* amorphous Hf74Si26 oxide: r²SCAN+rVV10 (remark: a learned potential made the glass) average Z*(Hf) 4.77 e, average Z*(O) -2.24 e, average Z*(Si) 3.55 e
* W–B metallic glass (79 at.% W and 21 at.% B): r2SCAN (remark: a learned potential made the glass) mass density 17.3 g/cc
* Zr–Pt metallic glass (67 at.% Zr and 33 at.% Pt): r2SCAN (remark: a learned potential made the glass) mass density 10.108 g/cc, mean coordination 12.22, average bond distance 3.083 Å, E_form -0.696 eV per atom
* amorphous Sb37Ge24Se39: r²SCAN+rVV10 (remark: a learned potential made the glass; this method failed its lab check; its conductivities tend to be low) 100 K thermal conductivity by the Allen-Feldman (AF) method 0.145 W/(m K), 150 K thermal conductivity by the Allen-Feldman (AF) method 0.152 W/(m K), 200 K thermal conductivity by the Allen-Feldman (AF) method 0.155 W/(m K), 250 K thermal conductivity by the Allen-Feldman (AF) method 0.157 W/(m K), 400 K thermal conductivity by the Allen-Feldman (AF) method 0.158 W/(m K), 500 K thermal conductivity by the Allen-Feldman (AF) method 0.159 W/(m K)
* amorphous germanium-oxygen (33.3 at.% Ge and 66.7 at.% O), point defect Ru_Ge, averaged over sites, EF = E_VBM, μ_Ru from hcp Ru and μ_Ge from elemental Ge: r2SCAN (remark: the same calculation in HSE06 failed its lab check; a learned potential made the glass) E_f (q = +2) 1.92 eV, E_f (q = +1) 2.23 eV, E_f (q = 0) 3.88 eV, E_f (q = -1) 7.11 eV, E_f (q = -2) 11.62 eV
* amorphous zirconium-oxygen (33.3 at.% Zr and 66.7 at.% O), point defect Se_Zr: HSE06 (remark: this method failed its lab check; a learned potential made the glass) σ of ε(+2/+1) − E_VBM over sites 0.38 eV, σ of ε(+1/0) − E_VBM over sites 0.19 eV, σ of ε(0/-1) − E_VBM over sites 0.13 eV, σ of ε(+2/0) − E_VBM over sites 0.26 eV
* amorphous zinc indium tin oxide (Zn0.41In0.38Sn0.21O1.4): r²SCAN+rVV10 (remark: a learned potential made the glass) isochoric specific heat capacity from harmonic phonons at 500 K 0.463 J/g·K, isochoric specific heat capacity from harmonic phonons at 600 K 0.476 J/g·K
* Zr–Ni metallic glass (78 at.% Zr and 22 at.% Ni): r2SCAN (remark: a learned potential made the glass; this method failed its lab check) combined electronic and vibrational thermal conductivity at 600 K 10.2 W/(m K)